Simulation summary

According to DD-RSH-CAM with spin-orbit coupling, Li2ZnGeS4 [I-4, #82] has a computed excess of the least direct gap over the band gap by DD-RSH-CAM of 0.06 eV. At the r²SCAN level, La<sub>5</sub>NiGa<sub>2</sub> intermetallic [Fmmm, no. 69] shows a largest atomic moment of 0.16 μB, a magnetisation of 0.05 T, a size of the spin polarisation at Fermi level of 13 % and a lead of parallel spins over the best other order of 7 meV per magnetic atom. At the r2SCAN with spin-orbit coupling in second variation level, VWCl<sub>5</sub> (vanadium tungsten chloride) [Cm, no. 8] shows an anisotropy constant K in r2SCAN of 1.58 MJ/m³, an anisotropy energy per magnetic atom in r2SCAN of 0.846 meV and an orbital moment of the most magnetic atom in r2SCAN of -0.031 μB. According to PBE, Heusler InPd2Er has a density of 10.64 g/cm³, an energy above competing phases of -34 meV/atom and a states at Fermi level of 0.49 per eV per atom. According to r²SCAN, PtTcF<sub>8</sub> (platinum technetium fluoride) [C2, no. 5] has an energy of formation of -1.9 eV per atom. At the r2SCAN+rVV10 level, KPdI4 [Pmmm] shows a volume of 43 Å³ per atom. At the PBE level, NdMg7 [P4/mmm] shows an energy of formation of 0.0 eV per atom. At the r2SCAN+D4 level, (SCl<sub>3</sub>)(SO<sub>3</sub>Cl) [P3, no. 143] shows a density of 1.84 g/cm³ and an energy above competing phases of 118 meV/atom. According to r²SCAN, K<sub>3</sub>Cu<sub>8</sub>Te<sub>2</sub>S<sub>4</sub> [C2/m, no. 12] has a volume of 20 Å³ per atom. As measured, CaHPO4·2H2O (Cc) has a density of 2.317 g/cm³ (brushite). At the r2SCAN+rVV10 level, brushite (CaHPO<sub>4</sub>·2H<sub>2</sub>O) shows a density of 2.40 g/cm³, an energy above competing phases of -2 meV/atom and a cohesive energy of 4.57 eV/atom. According to HSE06, WMo<sub>2</sub>Te<sub>6</sub> (tungsten molybdenum telluride) [Cm, no. 8] has a computed band gap of 1.3 eV. At the r2SCAN+rVV10 level, ordered CsCaBr<sub>0.5</sub>Cl<sub>2.5</sub> [I4/mmm, no. 139] shows a net moment of 0.0 μB per atom.